Computed values

Q: What does HSE06@PBE give for a 2D sheet of brucite H2MgO2 (layer count 1)?
A: The theoretical electronic band gap is 4.97 eV.

Task: estimate the HSE06 hybrid DFT result for PbSbAsO6 [P312].
Answer: theoretical electronic band gap 3.20 eV

Q: What does DFT (PBEsol) give for a (101)-oriented surface of tetragonal copper monoxide [#131] (10.1 Å thick)?
A: The theoretical electronic band gap is 0.00 eV.

Q: What does PBE0@PBE give for trigonal B3PAsSb [#156]?
A: The theoretical electronic band gap is 1.68 eV.